First-principles data

When Nb3WSe8 (Pm) is calculated with linear response in PBEsol, the λep is 1.39.

We ran linear response in r2SCAN on Zr5N4 (I4/m) and found that its λep is 0.83.

We ran linear response in r2SCAN on Li10BaMg2 (Fmmm) and found that its λep is 0.39.

When Pd4Ga3Ge (R3) is calculated with linear response in r2SCAN, the λep is 0.24.

When Sc3SbSe2 (P-3m1) is calculated with linear response in r2SCAN, the λep is 0.53.

When Ti2GaN (P6_3/mmc) is calculated with linear response in r2SCAN, the λep is 0.29.

When BaCa6Mg6 (Immm) is calculated with linear response in r2SCAN, the λep is 0.34.

When Sc8ZrN6 (R-3) is calculated with linear response in r2SCAN, the λep is 0.25.

We ran linear response in PBEsol on La3Ni2B2N3 (I4/mmm) and found that its λep is 0.45.

When Ba3Sn5 (Cmcm) is calculated with linear response in PBEsol, the λep is 0.47.

When TiAlGe (I4_1/amd) is calculated with linear response in r2SCAN, the λep is 0.27.

We ran linear response in r2SCAN on Ti6ON (P-31c) and found that its λep is 0.53.